Simulation summary

Cd2Hg3S3Se2 (Imm2) (-1.2% biaxial strain in the (001) plane) was studied in Stillinger-Weber (force field), where its softest optical mode frequency at q = 0 (negative if unstable) equals 43.54 cm⁻¹.
Hg4SSeTe2 (Amm2) was studied in GGA-PBEsol, where its softest optical mode frequency at q = 0 (negative if unstable) equals 16.04 cm⁻¹.
Cd2HgBe2Te5 (R3m) was studied in GGA-PBEsol, where its softest optical mode frequency at q = 0 (negative if unstable) equals 20.81 cm⁻¹.
ZrTiPt2Si2 (P-4m2) was studied in MACE-MPA-0+D3(BJ) (machine-learned potential), where its softest optical mode frequency at q = 0 (negative if unstable) equals 102.3 cm⁻¹.
TiTa2W (P4/mmm) (fixed TiTa2Cr cell) was studied in r²SCAN, where its softest optical mode frequency at q = 0 (negative if unstable) equals 93.41 cm⁻¹.
YCu4Zn2 (I4/mmm) (under biaxial strain of +0.75% in the (001) plane) was studied in SevenNet-0 (machine-learned potential), where its softest optical mode frequency at q = 0 (negative if unstable) equals 87.02 cm⁻¹.
Within rVV10, ScAs3Te6 (R3m) is found to have a softest optical mode frequency at q = 0 (negative if unstable) of 12.92 cm⁻¹.
ZrAgIn (F-43m) was studied in r²SCAN, where its softest optical mode frequency at q = 0 (negative if unstable) equals 151.7 cm⁻¹.